Computed values

Sb6S2Se2Te5 (space group C2/m), free-standing 2D crystal, 2 layers by HSE06+D3(BJ) (remark: doubtful: this k-mesh is coarse for a metal) -> ionization energy 5.23 eV